According to DFT (r2SCAN), the point defect Mo(In) (site 1 of 2) in InSb-IV (No. 63) (1/12 substitution) has a density of states within about 0.4 eV of the Fermi energy of 0.349 states/eV per atom, a spin polarization near the Fermi level of 3.57 %, a total magnetic moment per cell of 2.674 Bohr magnetons and a highest spin magnetic moment among all atomic sites of 2.371 Bohr magnetons.

At the DFT (r2SCAN) level, the point defect Pb(Al) in ZnGa8Al2 (No. 65) (1/6 substitution) (remark: doubtful: the cells may differ in a second way, such as a distortion that only some of them made, so their differences needn't come from the stated change) shows an average distance from the impurity site to the 12 nearest atoms of 3.274 angstrom and a change in average atomic volume of 5.112 %.

At the r2SCAN+rVV10 level, the point defect Cd(Mg) (next to 4 Mg and 12 Ni) in Mg3YNi8 (No. 160) (1/12 substitution) shows a substitutional energy of 0.50 eV.

According to DFT (PBEsol), the point defect V(Zr)^{0} (next to 3 C and 3 N) in Zr3NbC2N2 (No. 187) (vs. pure elements, 32 atoms/cell) has a formation energy E_f of 5.99 eV.

According to DFT (PBEsol), the (110) surface of Ni3Cu (No. 123) (8.7 Å thin film) has a net magnetic moment μ of 0.46 μB per atom.

According to vdW-DF-cx, the (001) surface of Y4CTe2 (No. 12) (14.6 Å thin film) has a density of states within about 0.2 eV of the Fermi energy of 0.653 states/eV per atom.

At the DFT (PBEsol) level, Fe5AlSi4 (No. 123) shows an a of 2.745 angstrom, a unit-cell edge length c of 13.79 angstrom, a calculated density of 6.692 g/cm3, a ⟨dNN⟩ of 2.350 angstrom and a shortest interatomic distance of 2.314 angstrom.

According to DFT-LDA, a neutral Ta-on-Na antisite in NaBi2TaO6 (R3) (40-atom cell) (remark: doubtful: the moment doesn't fit the electron count, so bands are partly filled on this k-mesh) has a total magnetic moment per cell of 1.886 Bohr magnetons and a highest spin magnetic moment among all atomic sites of 0.839 Bohr magnetons.

According to r2SCAN+SOC, the (001) surface of filled beta-Mn-type Mo3Pt2N (6.8 Å thin film) (remark: doubtful: it includes the strain energy of another functional's geometry) has a γ_surf of 2.83 J/m^2.

According to DFT (r2SCAN), the point defect Ti(Sc) in ScMnRh2 (No. 123) (1/8 substitution) has a density of states within about 0.4 eV of the Fermi energy of 0.406 states/eV per atom, a spin polarization near the Fermi level of 32.23 %, a total magnetic moment per cell of 35.67 Bohr magnetons and a highest spin magnetic moment among all atomic sites of 4.051 Bohr magnetons.

At the DFT (r2SCAN) level, the (100) surface of LaFeSi3 (I4mm) (4.1 Å film) shows a WF of 3.70 eV.

At the hybrid DFT (HSE06) level, the point defect Ti(V) (9-fold site) in MgV4O10 (No. 38) (1/12 substitution) shows a density of states within about 0.4 eV of the Fermi energy of 0.000 states/eV per atom, a total magnetic moment per cell of 5 Bohr magnetons and a highest spin magnetic moment among all atomic sites of 0.770 Bohr magnetons.

According to PET-OMat-S (machine-learned potential), the (110) surface of In8Sn3 (No. 12) (13.0 Å thin film) has a γ_surf of 0.34 J/m^2.

According to SCAN+rVV10, the point defect P(N) (next to 4 Sc and 2 Y) in Y2Sc5AlN8 (No. 12) (1/16 substitution) (remark: doubtful: it includes the strain energy of another functional's geometry) has a substitutional energy of 3.59 eV.

According to hybrid DFT (HSE06), Pt2Cu3 (P4/mmm) has a density of states within about 0.4 eV of the Fermi energy of 0.388 states/eV per atom, a GH of 53.11 GPa, an isotropic Young's modulus in the Voigt–Reuss–Hill (VRH) scheme of 144.8 GPa, an elastic stiffness coefficient c11 of 277.0 GPa, an elastic stiffness coefficient c12 of 124.0 GPa and an elastic stiffness coefficient c13 of 164.7 GPa.

At the DFT (r2SCAN) level, a neutral P vacancy (next to 1 P) in InGaP2 (R-3m) (32-atom cell) shows a displacement d_max of the most displaced host atom of 1.479 angstrom.

At the hybrid DFT (HSE06) level, the (100) surface of SrAuIn (Pnma) (11.5 Å film) shows a density of states within about 0.2 eV of the Fermi energy of 0.529 states/eV per atom.

At the DFT (PBEsol) level, the (100) surface of Cs2PdTe2 (No. 71) (6.1 Å thin film) shows a calculated band gap of 0.00 eV.

According to DFT-LDA, the (110) surface of ZrTiPd2 (P4/mmm) (8.7 Å film) has a WF of 3.69 eV.

At the r2SCAN-L level, Hg substituting for Zn in Pt5PdZn2 (Pbam) (1 in 8) (remark: doubtful: it includes the strain energy of another functional's geometry) shows a substitutional energy of 1.54 eV.

According to DFT-LDA, the (010) surface of TiSi (No. 65) (10.3 Å thin film) (remark: doubtful: it includes the strain energy of another functional's geometry) has a γ_surf of 1.55 J/m^2.

At the DFT (PBEsol) level, the (110) surface of VRu3Si2 (No. 123) (8.2 Å thin film) (remark: doubtful) shows a highest spin magnetic moment among all atomic sites of 0.000 Bohr magnetons.

According to MACE-MPA-0 (machine-learned potential), the point defect Ge(Al) in AgCuAl2S4 (No. 121) (1/8 substitution) has a substitutional energy of 2.53 eV.

At the hybrid DFT (HSE06) level, the (110) surface of Y3ScAg2 (P4/mmm) (5.0 Å film) shows a calculated band gap of 0.00 eV.

According to r2SCAN+D3(BJ), GeBiTe3 (No. 162) has an a of 7.365 angstrom and a unit-cell edge length c of 7.441 angstrom.

At the vdW-DF2 level, Ba4MgCuGe4O14 (No. 81) (remark: doubtful: it includes the strain energy of another functional's geometry) shows a formation energy from the elements of -2.41 eV atom⁻¹.

At the mBEEF level, an atomically thin sheet of TiSn2S2Se4 (No. 12) (layer count 1) (remark: doubtful: it includes the strain energy of another functional's geometry) shows a formation energy from the elements of -0.59 eV atom⁻¹.

At the DD-RSH-CAM level, the point defect V(Te)^{0} in CsAuTe2Se (No. 15) (simulation box of 40 atoms) shows a calculated max. energy gap near EF of 1.520 eV and a calculated energy separation between the highest filled and lowest empty states of 1.520 eV.

According to hybrid DFT (HSE06), HgZn3S2Se2 (Pmm2) has a me* of 0.14 m_e.

At the DFT (PBEsol) level, the (100) surface of SrPdAuSn2 (No. 129) (9.3 Å thin film) shows a γ_surf of 0.82 J/m^2.

According to mBJ, the point defect V(Si)^{0} (site 6 of 6) in SnGe3Si6 (No. 8) (simulation box of 30 atoms) (remark: doubtful: the moment doesn't fit the electron count, so bands are partly filled on this k-mesh) has a total magnetic moment per cell of 0.606 Bohr magnetons and a highest spin magnetic moment among all atomic sites of 0.085 Bohr magnetons.

At the DFT-LDA level, the (001) surface of alpha-cristobalite SiO2 (P41212) (7.0 Å film) shows an IP of 8.31 eV. Measurements on SiO2 (amorphous) find an ionisation energy of 9.4 eV.